Formula, Symmetry, Theory, Remark, Result
rhombohedral Sc7CoI12, R-3, r2SCAN+rVV10, -, mean Bader basin volume (Co) 29.8 Å³; mean Bader basin volume (Sc) 12.4 Å³; mean Bader basin volume (I) 44.2 Å³
orthorhombic In3Ni2Sr3, Cmcm, r2SCAN, -, permittivity at 633 nm (ε1) -4.9; permittivity at 633 nm (ε2) 14
orthorhombic ZnAuCe, Pnma, r2SCAN, "metallic, and in good metals electrons carry most of the heat", bulk over shear modulus 3.05; longitudinal sound speed 3.22 km/s; transverse sound speed 1.54 km/s; mean sound speed 1.73 km/s; Debye temperature 184 K; minimum lattice thermal conductivity 0.45 W/(m K)
tetragonal BiSn4Sr3, I4/mcm, r2SCAN, -, unscreened plasma energy of free electrons 2.17 eV; least unscreened plasma energy over polarisations 1.95 eV; lowest plasmon 11.90 eV; plasmonic quality −ε1/ε2 at 633 nm 0.11; sunlight absorbed by an opaque piece 47 %; daylight through a 10 nm film 26 %